Simulation summary

| Compound | Space group | Method | Remark | Result |
|---|---|---|---|---|
| Pd₂V₃TeS₆ | P-62m | r2SCAN | - | principal component of the electric field gradient at the vanadium site -3.83 ×10²¹ V/m²; V-site field-gradient asymmetry parameter 0.16; abs(CQ) for V 4.82 MHz; max. NQR freq. (V) 1.03 MHz; principal component of the electric field gradient at the tellurium site 51.5 ×10²¹ V/m²; Te-site field-gradient asymmetry parameter 0.00 |
| Ba-Mg-Ag compound BaMg₈Ag₄ | I4/mmm | r2SCAN | metallic, and in good metals electrons carry most of the heat | Pugh's ductility index (B/G) 3.11; compressional wave velocity 3.94 km s⁻¹; transverse speed of sound 1.87 km s⁻¹; average acoustic velocity 2.10 km s⁻¹; Debye characteristic temperature 223 K; minimum lattice thermal conductivity 0.54 W/(m K) |
| Sc₇Pd₂Se₂ (scandium palladium selenide) | Imm2 | r2SCAN | metallic, and in good metals electrons carry most of the heat | Pugh's ductility index (B/G) 2.19; compressional wave velocity 5.23 km s⁻¹; transverse speed of sound 2.79 km s⁻¹; average acoustic velocity 3.11 km s⁻¹; Debye characteristic temperature 338 K; minimum lattice thermal conductivity 0.80 W/(m K) |
| Ir-Cu-Ag compound IrCuAg | P4/nmm | r2SCAN | - | interband part of Im ε(ω) at a photon energy of 3 eV 13; interband part of Im ε(ω) at a photon energy of 5 eV 5.5 |
| K₂LaInBr₆ (potassium lanthanum indium bromide) | P2₁/c | r2SCAN+rVV10 | - | E_form -1.8 eV atom⁻¹ |
| Cs₃Mn₂I₈ (cesium manganese iodide) | R-3m | r2SCAN+U+rVV10 | - | magnitude of the spin contribution to the manganese magnetic moment in the presence of SOC 4.39 μ_B; net spin magnetisation including spin-orbit coupling 9.03 μB per formula unit |
| AuInS2 | Pccm | r2SCAN+rVV10 | - | abs(CQ) for S 7.22 MHz; max. NQR freq. (S) 3.66 MHz |
| Mn4OF8 | Cc | r2SCAN+U | - | C44 20.1 GPa; C55 28.0 GPa; C66 10.8 GPa; C15 5.7 GPa; C25 6.3 GPa; C35 9.0 GPa |
| Sc-Co-Al compound ScCo₂Al | Pmma | r2SCAN | - | E_form -0.3 eV atom⁻¹ |
| TiTa2Ru5B2 | P4/mbm | r2SCAN | - | occupation n_3d per Ti atom 2.8; occupied Ti 3d band center relative to the Fermi level -2.51 eV; occupation n_5d per Ta atom 3.7; occupied Ta 5d band center relative to the Fermi level -2.99 eV; occupation n_4d per Ru atom 7.3; occupied Ru 4d band center relative to the Fermi level -3.11 eV |
| Ca-Pt-Zn compound CaPtZn₂ | Cmcm | r2SCAN | - | average volume of calcium atoms by Bader partitioning 13.6 Å³; average volume of platinum atoms by Bader partitioning 26.4 Å³; average volume of zinc atoms by Bader partitioning 17.7 Å³ |
| BaTa2O6 | Pbam | r2SCAN | - | me*[001] 0.90 m0; electron effective mass along [010] 2.6 m0; electron effective mass along a 3.9 m0 |
| Sc-Mg-Hf compound Sc₂Mg₂Hf | I4/mmm | r2SCAN | - | Hf-site field-gradient asymmetry parameter 0.00; abs(CQ) for Hf 743 MHz; max. NQR freq. (Hf) 159 MHz |
| Y4Pt3Cu | Pm | r2SCAN | - | C44 38.6 GPa; C55 30.6 GPa; C66 43.1 GPa; C15 -3.3 GPa; C25 0.1 GPa; C35 2.4 GPa |
| Sr2Fe2F10·H2O | Cmce | r2SCAN+U | - | occupation n_3d per Fe atom 5.5; barycentre of the filled part of the Fe 3d band referenced to the valence band edge Ev -5.08 eV; occupation n_2p per O atom 5.1; barycentre of the filled part of the O 2p band referenced to the valence band edge Ev -3.32 eV; occupation n_1s per H atom 0.3; barycentre of the filled part of the H 1s band referenced to the valence band edge Ev -6.37 eV |
| Sc₃IrGa₃Ge₂ (scandium iridium gallium germanide) | P-62m | r2SCAN | - | abs(CQ) for Ga 38.7 MHz; max. NQR freq. (Ga) 19.9 MHz; principal component of the electric field gradient at the germanium site -8.13 ×10²¹ V/m²; Ge-site field-gradient asymmetry parameter 0.00; abs(CQ) for Ge 38.5 MHz; max. NQR freq. (Ge) 6.42 MHz |